DFT results

When gaseous SbCl (name: antimony monochloride) is calculated with r2SCAN-D4//ωB97X-D3(BJ) (remark: not checked against measurements), the VIE is 8.52 eV, the IP_ad is 8.47 eV, the vertical electron affinity (VEA) is 1.32 eV, the EA_adiab is 1.46 eV and the negative-ion vertical detachment energy is 1.52 eV.

We ran ωB97M-V//ωB97X-D3(BJ) on gaseous Ir(Me-amd)(C2H4)2 (name: (N,N'-dimethylacetamidinato)bis(ethylene)iridium) (remark: not checked against measurements) and found that its VIE is 6.88 eV, its IP_ad is 6.57 eV and its EA_adiab is 0.01 eV.

We ran PBE0-D3(BJ)//ωB97X-D3(BJ) on gaseous Ga(OMe) (name: methoxogallium) (remark: not checked against measurements) and found that its VIE is 9.19 eV and its IP_ad is 8.85 eV.

We ran B2GP-PLYP-D3(BJ)//ωB97X-D3(BJ) on gaseous InEt3 (name: triethylindium) (remark: not checked against measurements) and found that its VIE is 8.24 eV, its IP_ad is 7.33 eV, its EA_adiab is 0.30 eV and its negative-ion vertical detachment energy is 1.00 eV.